Calculated properties

tetragonal Hf2Ag in I4/mmm | r2SCAN | product of λ and the phonons' mean square energy in r2SCAN: 31 meV² | logarithmic mean energy of the phonons that couple in r2SCAN: 10.2 meV
orthorhombic Ca5MgP4 in Pmn21 | r2SCAN | electronic permittivity: 7.32
AgZn4Te4Br in Cm | HSE06 | calculated least direct gap: 2.17 eV
tetragonal CaPb2Cl6 in I4/mmm | r²SCAN+rVV10 | density: 4.57 g/cm³ | energy above competing phases: 41 meV/atom | cohesive energy: 3.68 eV/atom